Simulation summary

With isotropic Eliashberg theory in PBEsol, we obtain for Rh₆CaSiP₃ in P-6m2, hexagonal a Tc (isotropic Migdal–Eliashberg) of 0.1 K.
With r²SCAN+rVV10, we obtain for Mg9Se8Br2 in R-3m a ΔEf of -1.51 eV per atom.
Calculations on HoCu3S3 in R-3 (temperature: 300) with Boltzmann equation in r²SCAN+rVV10 yield a directionally averaged lattice thermal conductivity κL at 300 K from the r2SCAN phonon BTE of 1.48 W m-1 K-1, a lattice thermal conductivity along the least conductive direction at 300 K (BTE, r2SCAN) of 1.36 W m-1 K-1, a highest-to-lowest directional ratio of lattice thermal conductivity κl at 300 K obtained by solving the BTE with r2SCAN force constants of 1.13, an average frequency-normalised phonon broadening at 300 K from r2SCAN including dispersion interactions of 3.6 % and a relative coherence contribution to the lattice thermal conductivity at 300 K (dispersion-corrected r2SCAN) of 16 %.
Calculations on antifluorite sodium oxide with r2SCAN meta-GGA yield a computed energy gap of 2.62 eV.
With r²SCAN+rVV10, we obtain for CuCNO in Cmcm, orthorhombic a ΔEf of 0.34 eV per atom.
Calculations on ZrLiCl₄ in P2/m, monoclinic with HSE06+D3 yield a computed energy gap of 1.15 eV.
Calculations on Al₂CuPd in Fm-3m, cubic with r²SCANh yield a D_calc of 6.86 g cm⁻³.
Calculations on CeBaNaSbO₆ in F-43m, cubic with the Bethe-Salpeter equation (on r²SCAN's bands) yield a total oscillator strength density of the lowest-lying bright exciton of 0.98 per nm³, a ΔEST of 4.7 meV, a Bethe-Salpeter binding energy Eb of the first singlet exciton of 1.093 eV and an energy of the first bright exciton relative to the lowest singlet exciton of 369 meV.